First-principles data

With r2SCAN, we obtain for an O atom (bonded to 2 In, 1 Ga and 1 Zn; 2.87 Å from the defect) at interstitial H (charge -1; as H on metal; nearest metals Ga at 1.5 Å, Ga at 2.5 Å, Ga at 2.6 Å, Zn at 3.2 Å and Ga at 3.4 Å) in low-density amorphous InGaZnO4 (5.53 g/cm³) (remark: not checked against measurements; a learned potential made the glass; usually not the lowest form at this charge; includes a lasting rearrangement of the glass; without the cell's charged background, about 0.2 eV higher per unit of positive charge; with the core hole its sign may differ) an initial-state O 1s core-level binding energy shift relative to the O average in the defect-free film of 0.36 eV and an initial-state O 1s core-level binding energy shift relative to the same atom in the defect-free structure of 0.12 eV. Calculations on the reaction [C4H7O2]* + HfCl4 → Cl* + [C4H7O2]HfCl3* at a full inhibitor layer of butanoic acid (bound by nPrCOOH → C4H7O2* + ½ H2; 6.3 per nm²), less one molecule per cell, on pristine Ru(0001) (supercell area 1.57 nm², p_gas = 10 Pa) with transition-state theory on rev-vdW-DF2//r2SCAN+rVV10 (remark: not checked against measurements; from a constrained structure, not a true saddle; the product can fall back, so it assumes a further step that takes 1 s; the top may be a constrained point on the way into the layer; with estimated vibrations) yield a log10 of the net rate per site in s⁻¹ at 150 °C, ignoring competing reactions of -20.2, a log10 of the net rate per site in s⁻¹ at 250 °C, ignoring competing reactions of -18.1 and a log10 of the net rate per site in s⁻¹ at 350 °C, ignoring competing reactions of -17.3. Calculations on CCHCH(C)O* dissociation to CCHCHC* + O* at the (211) surface of iridium with harmonic transition-state theory on rev-vdW-DF2 (remark: this method missed its lab check on barriers) yield a log10 of the forward rate constant in s⁻¹ at 200 °C of 9.0, a log10 of the forward rate constant in s⁻¹ at 300 °C of 9.8, a log10 of the forward rate constant in s⁻¹ at 400 °C of 10.4 and a log10 k_b (s⁻¹ per site, unit coverages) at 300 °C of -0.2. Calculations on the reaction O-SiH3* + H2O2 → O-SiH2(OOH)* + H2 (co-reactant's ligand exchange; following O-H* + SiH3(NiPr2) → O-SiH3* + HNiPr2; the grafted Si is bonded to one O of the surface) on α-cristobalite SiO2(101) with 4.9 single silanols per nm² (1.63 nm² cell) with transition-state theory on rev-vdW-DF2//r2SCAN+rVV10 (remark: r2SCAN+rVV10 missed its lab check on barriers; a lower path may exist) yield a log10 of the number of barrier crossings per second per free site from the gas at 1 Torr, 100 °C of -6.6, a log10 of the number of barrier crossings per second per free site from the gas at 1 Torr, 200 °C of -5.3, a log10 of the number of barrier crossings per second per free site from the gas at 1 Torr, 300 °C of -4.4, a log10 of the number of barrier crossings per second per free site from the gas at 1 Torr, 400 °C of -3.8, a log10(k/s⁻¹) from the adsorbed state at 100 °C of -3.5 and a log10(k/s⁻¹) from the adsorbed state at 200 °C of -0.5. Calculations on an isolated neutral Hf–Hf atom pair (lowest-lying electronic state obtained) with scalar-relativistic r2SCAN yield an energy of the HOMO with the atoms 0.4 Å apart of -3.33 eV, an energy of the HOMO with the atoms 0.45 Å apart of -2.76 eV, an energy of the HOMO with the atoms 0.5 Å apart of -5.03 eV, an energy of the HOMO with the atoms 0.6 Å apart of -5.27 eV, an energy of the HOMO with the atoms 0.7 Å apart of -5.95 eV and an energy of the HOMO with the atoms 0.8 Å apart of -4.95 eV. With optB88-vdW//r2SCAN+rVV10, we obtain for the reaction OH* + AcOH → OAc* + H2O (AcOH = acetic acid) on a-Al2O3 (7.2 OH/nm²) (1.11 nm² periodic slab model) (remark: r2SCAN+rVV10 missed its lab check on barriers; one patch of a glass that a learned potential made; the slab has a lower form) an energy of the transition state with respect to the separated reactants of -0.89 eV. Calculations on oxygen-vacancy–fluorine complex near the interface of an amorphous Al2O3 film on amorphous InGaZn4O7 (z = 1.0 Å into amorphous InGaZn4O7, with z = 0 at interface 1) with HSE06 (remark: one site in one model; a lower structure may be missing; not checked against measurements) yield a binding energy with respect to atomic F (positive = exothermic binding) at E_F = E_V of amorphous InGaZn4O7 of 3.06 eV, a F binding energy with E_F at midgap of a-InGaZn4O7 (free-atom reference, positive = bound) of 4.29 eV and a fluorine binding energy (positive when bound, relative to the free atom) for E_F at the bottom of the conduction band of amorphous InGaZn4O7 of 5.53 eV. Calculations on As on O's site in beta-Ga2O3 (C2/m) (on the O site with 3 Ga neighbours at a mean 1.87 Å, net spin 0 μB at charge +1 and 1 μB at charge 0, in a metastable form at charge 0) with HSE06 (remark: one charge is never the lowest (negative U)) yield a mass-weighted atomic displacement between the relaxed +1 and 0 charge states of 3.31 amu^½ Å and a maximum atomic displacement between charge states +1 and 0 of 0.47 Å. With LDA on r2SCAN+rVV10 geometries, we obtain for a freestanding nanosheet of polar Pmn2_1-phase HfO2 with (010) faces and 8 cation layers (indices based on a 3.4 × 5.1 × 3.8 Å unit cell, bare surfaces) (remark: not checked against measurements) a bulk energy of the parent phase with respect to monoclinic P21/c bulk of 101.0 meV per cation. Calculations on an isolated pair of neutral Br and Ag atoms (lowest electronic state found, relative to the separate atoms) with scalar-relativistic Hartree-Fock (remark: not checked against measurements) yield a pair interaction energy at an interatomic distance of 0.7 Å of 804.3 eV, a pair interaction energy at an interatomic distance of 0.8 Å of 497.7 eV, a pair interaction energy at an interatomic distance of 0.9 Å of 305.0 eV, a pair interaction energy at an interatomic distance of 1 Å of 186.9 eV, a pair interaction energy at an interatomic distance of 1.1 Å of 116.4 eV and a pair interaction energy at an interatomic distance of 1.2 Å of 73.88 eV. With r2SCAN+rVV10, we obtain for bcc W(100) under a monolayer of hexagonal BN (161 Å² surface supercell) (remark: the bare face reconstructs in this cell) a mean W-B bond length at the interface with the substrate, added-atom bonds only of 2.61 Å and a mean W-N bond length at the interface with the substrate, added-atom bonds only of 2.34 Å. Calculations on a Ga atom (with a share of the trapped electrons; neighbours O at 1.85, 1.98, 2.03 and 2.05 Å; nearest metal Ga at 2.55 Å; 2.21 Å from the defect) at an O vacancy holding one H (charge -1; as H on metal; the missing O was bonded to 3 Ga; nearest metals Ga at 2.1 Å, Ga at 2.2 Å, Ga at 2.3 Å, Ga at 3.1 Å and Ga at 3.7 Å) in amorphous oxide of In and Ga in the atomic ratio 1:5 with r2SCAN (remark: such values missed their lab check; a learned potential made the glass; metals trap two of the electrons, and in HSE06 such forms are almost never as stable as charge +1; includes a lasting rearrangement of the glass) yield a NQCC C_Q for Ga-71 of -24.0 MHz and a η_Q of 0.49. With r2SCAN+rVV10, we obtain for the reaction N-H* + MoCl5 → N-MoCl4* + HCl at a full inhibitor layer of hexafluoroacetylacetone (enol) (bound by Hhfac + NH2* → C5HO2F6* + NH3; 1.7 per nm²), less one molecule per cell, on amorphous Si3N4 with 4.3×10¹⁴ cm⁻² NH2 and 4.3×10¹⁴ cm⁻² NH (1.16 nm² periodic slab model) (remark: one patch of a glass that a learned potential made; the slab has a lower form) a reacting Mo-N distance at the transition state of 2.02 Å, a reacting N-H distance at the transition state of 1.50 Å, a reacting Mo-Cl distance at the transition state of 3.31 Å and a reacting H-Cl distance at the transition state of 1.43 Å. With HSE06-D3(BJ)//r2SCAN+rVV10 with a CCSD(T) cluster correction, we obtain for the etch step (*Si)(*SiH)2SiH + HCl(g) → (*Si)(*SiH)SiHCl + *SiH2 (HCl breaking the Si-Si chain bond) on Si(110), with one H on each top Si atom (1.25 nm² cell) (remark: not checked against measurements) an adsorption energy E_ads before reaction (negative = exothermic) of -0.13 eV and an energy change on forming the product from the separated reactants of 0.13 eV. With PBEsol + Boltzmann transport with a constant relaxation time, we obtain for 1T-NiTe2 (P-3m1) (r2SCAN structure) (remark: the same calculation in r2SCAN missed its lab check on Hall coefficients for a constant mean free path; without dispersion, so weakly bound layers or chains may lie too far apart; a component's sign depends on the scattering that is assumed) an initial slope dρ_H/dB of the ordinary Hall resistivity for B ∥ a at 295 K (negative if electron-like) of -0.488 ×10⁻¹⁰ m³/C, a low-field ordinary R_H (295 K, H ∥ c) of -0.857 ×10⁻¹⁰ m³/C and a direction-averaged initial slope dρ_H/dB of the ordinary Hall resistivity at 295 K (negative if electron-like) of -0.611 ×10⁻¹⁰ m³/C. With BEEF-vdW on rev-vdW-DF2 geometries, we obtain for an ordered monolayer of the phosphonic acid C12H27O3P (R-PO(OH)2 → RPO3* + H2, R = dodecyl) on bare W(110) (4.72 molecules per nm², 1 per cell) (remark: this kind of calculation missed its lab check; such changes were mostly too negative) a coating-induced work function change of -1.59 eV. Calculations on an O atom (in C5MoO5; bonded to C, and to Co of the surface; one of 2 alike) of reacted Mo(CO)6 (split into C5MoO5 (on Co) and CO (on Co)) on bare Co(0001) surface (adsorbate coverage of 1.19 per nm²) with r2SCAN on r2SCAN+rVV10 geometries (remark: other products may be lower) yield an O Bader charge (ground state) of -1.13 e, a final-state partial charge on O from Bader analysis, including the charge of the core hole of -0.76 e, a screening electrons gained by the adsorbate with the core hole (Bader count, which overstates charge transfer) of 0.90 and a range of initial-state O 1s core-level shifts among like atoms (max − min) of 0.12 eV. With PBEsol on r2SCAN+rVV10 geometries, we obtain for a metal-ferroelectric-metal stack of (001)-oriented P4mm PbTiO3 and Pt(001) electrodes at zero bias (17 cation planes thick, ending in PbO, fcc Pt strained to fit the film, abrupt single-domain model, with Ca in place of all the outermost cations at its top interface, polarized toward the top interface) (remark: the same calculation in HSE06 missed its lab check; carriers spilled into the film in r2SCAN+rVV10, so barriers and fields reflect a pinned band edge, not the interface) an electron barrier height for polarization directed away from the interface of 0.88 eV, an n-type Schottky barrier with polarisation pointing towards the interface of -0.36 eV, a hole Schottky barrier height with polarization pointing away from the interface of 0.73 eV and a p-type Schottky barrier with polarisation pointing towards the interface of 1.96 eV. Calculations on the step in which adsorbed CH2CCHCCH and adsorbed O react to give adsorbed CHCCHCCH and adsorbed OH on Mo(110) with optB88-vdW//rev-vdW-DF2 (remark: not checked against measurements) yield a reaction energy for separately adsorbed reactants and products of 0.46 eV. With PBEsol ΔSCF on r2SCAN+rVV10 geometries, we obtain for an O atom (in CO; bonded to C) of reacted tricarbonyl(1,3-cyclohexadiene)ruthenium (split into C8H8O2Ru (on Cu) and CO (on Cu)) on bare Cu(111) surface (adsorbate coverage of 1.14 per nm²) (remark: not checked against measurements; other products may be lower) a core-level O 1s binding-energy shift (relative to O bonded to C in gaseous Ru(chd)(CO)3, after adding the adsorbate-free surface's work function) of -2.79 eV. Calculations on the gas-phase reaction Sn(NMe2)3(OiPr) → Sn(NMe2)2(OiPr) + NMe2 with PBE0-D3(BJ) (remark: not checked against measurements) yield a ΔH_diss(298 K) of the bond of 216.0 kJ/mol and a reaction entropy at 298 K and 1 bar of 198 J/(mol K). Calculations on In+Ta co-substituted Hf0.5Zr0.5O2 with the tetragonal P42/nmc structure (cation-site fractions: 12.5% In, 12.5% Ta) (stress-free, Hf12Zr12In4Ta4O64 SQS supercell, one configuration) with r2SCAN (remark: the same calculation in r2SCAN+rVV10 missed its lab check) yield a total energy difference with respect to the polar Pca2_1 polymorph of 35.5 meV per formula unit. Calculations on polar orthorhombic Hf0.5Zr0.5O2 (space group 29) with cation-site Sc at 12.5% and compensating O vacancies on 3.12% of the O sublattice (film orientation (111), biaxial strain 0%, alloy model: one Hf14Zr14Sc4O62 SQS, domain state: single, tensor axes: 1 = long axis, 3 = P direction from the fluorite reference) with LDA (remark: not checked against measurements; the polar phase is strongly distorted; functionals disagree widely) yield an effective piezoelectric coefficient d33,f of a clamped film along the film normal of 1.85 pm/V. Calculations on layered hexagonal (held flat) AlN with Zn on 8.33% of the cation sites and Ti on 8.33% of the cation sites (stress-free, one quasi-random Al40Zn4Ti4N48 cell) with r2SCAN+rVV10 (remark: not checked against measurements) yield a relative energy (wurtzite phase = 0) of 174.6 meV per formula unit.